MACE-MPA-0 (machine-learned potential) run on protactinium mononitride (space group No. 186) finished: Voigt–Reuss–Hill shear modulus = 32.44 GPa, modulus of elasticity (Hill average) = 88.25 GPa, energy relative to the rock-salt phase = 558.8 meV per atom, isotropic Poisson ratio (VRH) = 0.360, longitudinal acoustic velocity (polycrystalline average) = 3.710 km/s, transverse elastic wave velocity in the polycrystal = 1.735 km/s
SevenNet-l3i5 (machine-learned potential) run on NaLiTa2O6 (space group R32) finished: Voigt–Reuss–Hill shear modulus = 79.63 GPa, modulus of elasticity (Hill average) = 199.4 GPa, c11 = 249.8 GPa, c12 = 57.33 GPa, c13 = 89.08 GPa, c33 = 238.2 GPa
PET-MAD-S 1.6 (machine-learned potential) run on AgSe (space group No. 216) finished: Voigt–Reuss–Hill shear modulus = 4.21 GPa, modulus of elasticity (Hill average) = 12.32 GPa, c11 = 61.05 GPa, c12 = 57.81 GPa, c44 = 7.79 GPa, isotropic Poisson ratio (VRH) = 0.465
DFT (PBEsol) run on titanium(IV) oxide (space group No. 136), same cell size and shape as ZrO2 finished: Voigt–Reuss–Hill shear modulus = 55.40 GPa, modulus of elasticity (Hill average) = 121.1 GPa, c11 = 90.06 GPa, c12 = -16.59 GPa, c13 = 66.03 GPa [experimental value: unstrained TiO2 (rutile, P42/mnm): shear modulus 111.5 GPa (polycrystal, 298 K), Young's modulus 283 GPa (ceramic)]